First-principles data

At the LAK level, Tl4SnSe8 (R3m) shows a calculated electronic band gap of 0.0 eV.